First-principles data

[r²SCAN] aluminum nitride (AlN) [P63mc], ordered alloy with B substituting for 1 of 8 Al atoms, hexagonal wurtzite, P3m1-symmetric Al7BN8 cell with no net charge, stretched along [0001], free of lateral and shear stress (remark: the structure may change to another form before the highest stress): separation of the boron–nitrogen neighbours most extended by the load at 19.1% applied tensile strain = 3.233 Å, separation of the boron–nitrogen neighbours most extended by the load at 20.3% applied tensile strain = 3.195 Å, separation of the boron–nitrogen neighbours most extended by the load at 21.6% applied tensile strain = 3.244 Å
[r2SCAN+rVV10] ZrO2 with an amorphous structure, reaction Zr-O + HBr → Zr-Br + H-O of one molecule with one Zr-O bond, reaction at one typical 2.38 Å bond, where the attacked Zr has 6 O ligands and the departing O binds 4 Zr at 86°, 92° and 92° to that bond (remark: a learned potential made the glass; other bonds change too; the molecule falls apart with no barrier): change in zero-point energy on reaction (from the free molecule and the empty glass) = 0.19 eV